DFT results

With r2SCAN on r2SCAN+rVV10 geometries, we obtain for an O atom (in C6H14O3V; bonded to V) of the adsorbed product of the step O-H* + VO(OiPr)3 → O-VO(OiPr)2* + iPrOH on (-111)-oriented monoclinic HfO2 after surface hydroxylation (2.3 × 10¹⁴ terminal and 2.3 × 10¹⁴ bridging OH groups/cm²) (adsorbate coverage of 0.76 per nm²) (remark: the product may have lower forms) a Bader charge of O (ground state) of -0.78 e, a Bader charge of O (with the core hole, counting its charge) of -0.51 e and an adsorbate's gain of Bader electrons with the core hole (which overstates the charge transfer) of 0.40.